Computed values

optB88-vdW//rev-vdW-DF2 predicts that Ti₅Si₃(0001), Si/Ti-terminated: SiH₂SiH₂* → 2 SiH₂* (remark: the same calculation in rev-vdW-DF2 missed its lab check; the program warned about an electronic state) has an activation barrier from the adsorbed reactant of 0.80 eV.
r2SCAN+rVV10//rev-vdW-DF2 predicts that the reaction Co(acac)2* → Co(CH3C(O)CHC(CH2)O)(acac)* + H* on Co/Si-terminated CoSi(100) precovered with 14.1 Si per nm² (1.56 nm² cell, acac: acetylacetonate) (remark: the same calculation in rev-vdW-DF2 missed its lab check on clean surfaces' barriers; the surface itself rearranges; an adsorbed state may be short-lived; the slab's lower magnetic state isn't used; may be bound too weakly, as this method favours another spin) has an activation barrier from the adsorbed reactant of 1.18 eV.
RPBE//rev-vdW-DF2 predicts that the reaction MoH2Cp2* → MoHCp2* + H* on Mo(321) precovered with 6.6 CO per nm² (1.67 nm² cell) (remark: an adsorbate's ring lies on the surface, and has nearly left its metal) has an activation barrier from the adsorbed reactant of 0.92 eV.
rev-vdW-DF2 gives breakdown of HCOOH* into HCO* and OH* on an Ir(111) surface carrying a preadsorbed Cl layer of 7.8 atoms per nm² (A = 1.03 nm²) (remark: this method missed its lab check on clean surfaces' barriers; the layer rearranges into a higher form than its reference, and a lower one may exist; the search may have missed a lower arrangement of the layer) an activation barrier from the adsorbed reactant of 1.06 eV, a reverse activation barrier from the separately adsorbed products of 0.37 eV and an energy of the transition state relative to the gas-phase reactant of 0.77 eV.